{"compound": "Li2FeO2", "space_group": "Immm", "method": "PBEsol", "ρ_calc [g/cm³]": 3.616, "mean nearest-neighbour distance [angstrom]": 1.917, "unit-cell parameter a [angstrom]": 2.729, "b-axis lattice constant [angstrom]": 3.861, "c [angstrom]": 8.866, "⟨d⟩ from the Fe site to its 4 NNs [angstrom]": 1.877}
{"compound": "titanium orthosilicate", "space_group": "I-4", "method": "MACE-MPA-0 (machine-learned potential)", "cell volume per atom [Å³ per atom]": 19.3}